Computed values

[r2SCAN + Boltzmann transport] P-3m1 Pt2Al3(01-12) with one adsorbed O atom per cell, 151 Å² surface cell (remark: this method missed its lab check on pure metals): surface diffuseness 1 − p (0 = fully specular) = 0.610, dρ/d(1/t) per surface in the thick-film limit, averaged over transport directions = 17.63 μΩ cm nm, surface-scattering contribution to the resistivity–thickness product per surface, thick-film limit, current along [21̄1̄0] = 7.45 μΩ cm nm, surface-scattering contribution to the resistivity–thickness product per surface, thick-film limit, current along [011̄1̄] = 27.94 μΩ cm nm, diffuse-scattering cross-section of a single defect = 14.0 Å², Δ(ρt) relative to the clean surface, per defect per nm² = 4.03 μΩ cm nm
[RPBE] Σ89 (850)[001] symmetric tilt grain boundary in fcc Cu (remark: the same calculation in r2SCAN missed its lab check): GB energy = 0.743 J/m2
[DD-PBE0 on HSE06 geometries] monoclinic HfO₂ [P2₁/c, no. 14], Ni dopant on a Hf site, charge +1, spin 1/2, about C1 symmetry, nucleus: Hf with 7 O at 2.04 to 2.37 Å, 2.37 Å from the atom with the most spin (remark: hardly checked against measurements for such a metal; a lower, rearranged state exists; the ground state is unsure; the isotropic part lacks core polarization): isotropic component of the ¹⁷⁷Hf hyperfine tensor = -10.7 MHz, ¹⁷⁷Hf dipolar HFC A_dip (A∥ = A_iso + 2A_dip) = -0.47 MHz
[PBE0-D3(BJ)/SMD//B3LYP-D4 with 12 explicit outer waters] aqueous equilibrium [Ni(H2O)6]²⁺ + P2O7⁴⁻ ⇌ [Ni(P2O7)(H2O)4]²⁻ + 2 H2O, ligand, in any protonation state: pyrophosphate (remark: the same calculation in ωB97M-V/SMD missed its lab check; the method's mean absolute error on like measurements is 2.2 log units): log10 of the association constant at 25 °C = 15.0
[rev-vdW-DF2] Ru(PhEt) adsorbed on Ru(10-11), PhEt: ethylbenzene: d_min(Ru_ads-Ru_surf) = 2.56 Å, r_max(C–C), adsorbate-internal bonds = 1.52 Å, maximum Ru–C bond distance in the adsorbate = 2.32 Å
[rev-vdW-DF2] S substituting for Ni at the coincidence interface of NiAl(110) with two sheets of graphene, one solute in every 1.04 nm², 9:20 surface cells coincident, 30° twist, graphene lattice strained by 0.8% and -1.2% (remark: the same calculation in r2SCAN missed its lab check; an idealized interface, with no sites tried inside the graphene): Rice-Wang change in work of separation per solute atom, solute on the NiAl fracture surface (negative if embrittling) = -0.34 eV
[LAK on r2SCAN geometries] non-crystalline Ga-Zn oxide of metal composition Ga:Zn = 5:1, Ga atom (neighbours O at 1.78, 1.84, 1.90 and 1.91 Å; nearest metal Ga at 2.92 Å; 4.43 Å from the defect) at an O vacancy (charge +1; the missing O was bonded to 3 Ga; nearest metals Ga at 1.5 Å, Ga at 1.9 Å, Ga at 2.2 Å, Ga at 3.2 Å and Ga at 3.6 Å) (remark: not checked against measurements; a learned potential made the glass; the isotropic part lacks core polarization; this form is never the stable one in HSE06): isotropic hyperfine coupling a_iso of gallium-69 = 17.4 MHz, ⁶⁹Ga hyperfine tensor eigenvalue closest to zero = 15.3 MHz, principal ⁶⁹Ga hyperfine coupling constant of intermediate magnitude = 15.9 MHz, gallium-69 principal hyperfine parameter A of largest magnitude = 21.0 MHz
[rev-vdW-DF2] the sublimation 1/4 Nb4F20(s) → NbF5(g), molecular crystal, space group C2/m, 1 formula unit per primitive cell (remark: this method missed its lab check on differences between like compounds; this functional's sublimation energies depend on the pseudopotentials): static-lattice sublimation energy = 82.8 kJ mol⁻¹, molar enthalpy of sublimation at T = 298 K = 78.3 kJ mol⁻¹
[ωB97M-V//ωB97X-D3(BJ)] gas-phase dissociation HfH(vinyl)3⁻ (rearranged) → HfH(vinyl)2⁻ (rearranged) + C2H3 (remark: not checked against measurements): energy of dissociation at 0 K = 3.41 eV
[transition-state theory on optB88-vdW//r2SCAN+rVV10] amorphous SiO2 with 4.1 OH per nm², carrying the product of O-H* + Ru(dmpd)2 → O-Ru(dmpd)* + Hdmpd, H2 adsorbed, 1.45 nm² cell, gas at 10 Pa (remark: not checked against measurements; one patch of a glass that a learned potential made; the precursor's own reaction is doubtful; the slab has a lower form): log₁₀ of the equilibrium fractional surface coverage of the undissociated molecule at 250 °C, reactions excluded = -6.5
[RPBE] tantalum at the Σ3 (110) twist boundary in body-centered cubic molybdenum, one segregated atom for every 0.84 nm² of boundary (remark: the same calculation in r2SCAN missed its lab check): segregation energy at the most stable site, relative to a substitutional site in bulk Mo (negative = favorable segregation) = 0.06 eV
[transition-state theory on r2SCAN-D4//PBE0-D3(BJ)] the gas-phase reaction InH2Ph → InH + C6H6 (remark: not checked against measurements): log10(k∞/s⁻¹) at 200 °C = -9.3, log10(k∞/s⁻¹) at 300 °C = -5.3, log10(k∞/s⁻¹) at 400 °C = -2.5
[r²SCAN] amorphous InGaZnO4 of low density (5.24 g/cm³), Ga atom (neighbours O at 1.85, 1.87, 1.96 and 2.11 Å; H at 1.61 Å; nearest metal Ga at 2.72 Å; 1.61 Å from the defect) at interstitial H (charge -1; as H on metal; nearest metals Ga at 1.6 Å, Ga at 1.8 Å, Ga at 2.6 Å, Zn at 2.7 Å and Zn at 3.4 Å) (remark: such values missed their lab check; a learned potential made the glass; usually not the lowest form at this charge): NQCC C_Q for Ga-71 = -22.4 MHz, asymmetry parameter η of the electric field gradient tensor = 0.20
[LAK on r2SCAN geometries] amorphous In-Ga-Zn oxide (In:Ga:Zn = 1:1:4), Zn atom (neighbours O at 1.94, 1.95 and 1.95 Å; nearest metal Zn at 2.74 Å; 2.08 Å from the defect) at an O vacancy (charge +1; the missing O was bonded to 4 Zn; nearest metals Zn at 2.0 Å, Zn at 2.1 Å, Zn at 2.2 Å, Zn at 3.2 Å and Zn at 3.3 Å) (remark: a learned potential made the glass; this form is never the stable one in HSE06): s-channel spin population in the atom's projector augmented-wave sphere = 0.038 electrons, p-orbital spin population in the atom's PAW sphere = 0.047 electrons, d-projected spin population within the atomic PAW sphere = 0.008 electrons
[CCSD(T)//PBE0-D3(BJ)] gas-phase reaction Zn(NEt2)2 → ZnH(NEt2) + EtN=CHMe (remark: not checked against measurements): ΔH‡ (298 K), one step = 175.4 kJ mol⁻¹
[r²SCAN] tetragonal perovskite TiPbO₃, W dopant on a Pb site (remark: the spin is unsure): unpaired electron count at charge +4 = 0.0, unpaired electron count at charge +3 = 1, unpaired electron count at charge +2 = 2, on-site magnetic moment of W in the +3 charge state, integrated over the PAW sphere = 0.87 μB, on-site magnetic moment of W in the +2 charge state, integrated over the PAW sphere = 1.64 μB
[transition-state theory on RPBE//r2SCAN+rVV10] Si(001)-(2×1), bare except at the reaction site, reaction PH2* → PH* + H* (decomposition of an adsorbed fragment; the group's H moves to a surface Si atom that is two bonds from its site, and its P atom bonds to a surface Si atom that is two bonds from its site) at the two atoms of one dimer (Ge-PH2 and Ge-H), periodic surface cell, 2.36 nm² (remark: r2SCAN+rVV10 missed its lab check on barriers; a bare dimer is flat rather than buckled in some state): log10 of the rate coefficient for crossing the barrier, in s⁻¹, at 400 °C = 5.5, log10 of the rate coefficient for crossing the barrier, in s⁻¹, at 600 °C = 7.1, log10 of the rate coefficient for crossing the barrier, in s⁻¹, at 800 °C = 8.2, log10 of the rate coefficient for crossing the barrier, in s⁻¹, at 1000 °C = 8.9
[r²SCAN] wurtzite GaN, F in an interstitial position, total magnetization (μB): 0 for q = +1, 1 for q = 0 (remark: one charge is never the lowest (negative U); one vibration describes it poorly; such values missed their lab check): 1D effective phonon energy ħΩ, charge +1, +1/0 CCD = 30 meV, 1D effective phonon energy ħΩ, charge 0, +1/0 CCD = 31 meV
[HSE06 on r2SCAN geometries] non-crystalline In–Ga–Zn oxide with [In]:[Ga]:[Zn] = 2:3:1, Ga atom (bonded to 4 O; 2.76 Å from the defect) at interstitial H (charge -1; as H on metal; nearest metals Ga at 1.8 Å, In at 2.0 Å, Ga at 2.8 Å, Ga at 3.0 Å and Ga at 3.2 Å) (remark: such values missed their lab check; a learned potential made the glass; usually not the lowest form at this charge): NQCC C_Q for Ga-71 = 19.6 MHz
[rev-vdW-DF2] *SiF₃N(CH₃)₂ → *SiF₂N(CH₃)₂ + *F on Mo₃Si(110) (Si-terminated) (remark: not checked against measurements): energy of reaction with all species adsorbed separately = -0.77 eV
[r²SCAN] Ta [Im3̄m, no. 229], isolated 0.7 nm thick (110) slab, slab of 3 atomic layers, ordered N adlayer (6.5 atoms/nm²) on the top surface: N height above the topmost atom of the film = 0.77 Å, shortest N–Ta adsorbate–substrate distance = 1.97 Å
[r2SCAN+rVV10] hydrogen-terminated silicon (111) with one Si-H bond per top-layer atom, etch step (*Si)3Si• + HCl(g) → (*Si)3SiCl + H(g) (the dangling bond taking Cl from HCl), supercell cross-section 1.15 nm²: Si-Cl distance at the transition state (a bond that the reaction forms) = 2.26 Å, scissile Cl–H bond length in the transition structure = 1.66 Å, lower limit on the imaginary-mode frequency νi at the saddle point = 589 1/cm
[HSE06 on r2SCAN geometries] non-crystalline In–Ga–Zn oxide with [In]:[Ga]:[Zn] = 2:2:1, In atom (bonded to 5 O; to 4 O without the defect; 2.96 Å from the defect) at interstitial H (charge -1; as a hydroxyl; nearest metals Zn at 2.6 Å, In at 2.7 Å, In at 2.8 Å, In at 3.0 Å and Ga at 3.2 Å) (remark: such values missed their lab check, which had only other elements; a learned potential made the glass; metals trap two of the electrons, and in HSE06 such forms are almost never as stable as charge +1; includes a lasting rearrangement of the glass): ¹¹⁵In NQCC (C_Q) = -161 MHz
[harmonic transition-state theory on rev-vdW-DF2] reaction cyclo[C(CH3)(O)CHCHCHCH]* → (MeCp)* + O* on Rh(211) (remark: this method missed its lab check on barriers): log10 kf(200 °C) in s⁻¹ = 8.6, log10 kf(300 °C) in s⁻¹ = 9.4, log10 kf(400 °C) in s⁻¹ = 9.9, log10 of the site-normalized backward rate constant in s⁻¹ at unit coverages, 300 °C = 0.1
[scalar-relativistic r2SCAN] single gas-phase pair of neutral N and Ta atoms, most stable electronic state found, E = 0 for the dissociated atoms (remark: not checked against measurements): potential energy of interaction with the atoms 0.2 Å apart = 8083.3 eV, potential energy of interaction with the atoms 0.25 Å apart = 4925.0 eV, potential energy of interaction with the atoms 0.3 Å apart = 3202.8 eV, potential energy of interaction with the atoms 0.35 Å apart = 2150.3 eV, potential energy of interaction with the atoms 0.4 Å apart = 1480.8 eV, potential energy of interaction with the atoms 0.45 Å apart = 1048.5 eV
[r2SCAN+rVV10] rutile TiO₂ codoped with 1 Sr_Ti and 2 F_O per 8 f.u., stress-free Imm2 phase, lowest-energy configuration sampled, parent rutile axes ordered a ≤ b (remark: not checked against measurements; undoped rutile TiO2 comes out much too soft; includes local shifts around the defects): site-averaged Ti polar displacement δa = 0.011 Å, average polar displacement of Ti along b = 0.011 Å, avg. Ti polar shift ∥ c = 0.000 Å, point-charge polarization with formal ionic charges = 4.9 μC/cm²
[r2SCAN+rVV10] near-interface N dangling bond back-bonded to two Si and one Ga for Si₃N₄ on polar GaN faces, 1.3 Å into the amorphous Si3N4 from interface 1, the Ga face, (0001), of GaN against Si3N4, total charge 0, reaction: N• + H2 → N-H + H (remark: one path at one site in one model; the H2 is bound to the site; the released atom ends up bonded, not free; a doubtful saddle; no saddle lies above both ends; not checked against measurements): back-reaction barrier, Eb,rev = 0.42 eV
[HSE06-D3(BJ)//r2SCAN+rVV10] CaF₂ in its bulk form [Fm-3m], etch reaction CaF2(s) + HBr(g) → CaFBr(g) + HF(g) (remark: only r2SCAN+rVV10 has a lab check's verdict): energy change of the overall reaction per etched atom = 4.11 eV
[harmonic transition-state theory on rev-vdW-DF2] elementary step SiHI* → SiI* + H* at the Ni/Si-terminated (111) surface of NiSi (remark: this method missed its lab check on barriers; the saddle has no imaginary mode on a rigid slab): log10 kf(200 °C) in s⁻¹ = 7.7, log10 kf(300 °C) in s⁻¹ = 8.5, log10 kf(400 °C) in s⁻¹ = 9.1, log10 of the site-normalized backward rate constant in s⁻¹ at unit coverages, 300 °C = 1.2
[rev-vdW-DF2] SiBr2 adsorbed on Si-terminated ZrSi2(021) (axes c < a < b) (remark: this method missed its lab check; some starts fell apart, so it may be short-lived): surface binding energy of the adsorbate, Eb (negative if bound) = -2.38 eV, formation energy E_f with respect to gaseous HBr, SiH₄ and H₂ = -2.60 eV
[r2SCAN+rVV10] HBr* on β-Ga₂O₃(010) fluorinated with 2.9 on-top and 8.7 bridging F per nm², molecularly adsorbed at 0.73 per nm² (remark: the surface is metastable, as it has a lower form; at best metastable, as a reacted form is lower in r2SCAN+rVV10): closest bonding distance of adsorbate Br to surface Ga = 2.74 Å, length of the shortest Br-H···F H-bond, measured from the adsorbate H atom to the acceptor = 1.69 Å, largest Br-H bond length change upon adsorption = 0.044 Å
[RPBE on rescaled r2SCAN geometries] AlRh [Pm3̄m, no. 221], suspended 1.55 nm diameter [111]-oriented nanowire, 74 atoms per unit cell, composition Al₃₇Rh₃₇ (remark: a slightly lower magnetic state may exist): N(EF) = 0.662 states/(eV atom)